compound	case	theory	remark	E_TS − E_IS, with the adsorbed reactant as initial state [eV]
MoO2I2* → MoOI2* + O* on Mo(110) already carrying 5.3 × 10¹⁴ I adatoms/cm²	1.12 nm² cell	rev-vdW-DF2	this method missed its lab check on clean surfaces' barriers; the layer rearranges into a higher form than its reference, and a lower one may exist; the barrier may be too high, as the path starts above the reactants' lowest state	1.03